Calculated properties

When NH2 adsorbate on Si(111) with a complete Si–OH termination layer (coverage 0.87 × 10¹⁴ cm⁻², molecular state) is calculated with r2SCAN+rVV10 (remark: an idealized termination), the E_vac(after adsorption) − E_vac(before adsorption) is -0.18 eV and the modulus of the adsorbate's Hirshfeld-projected spin magnetic moment is 0.13 Bohr magnetons.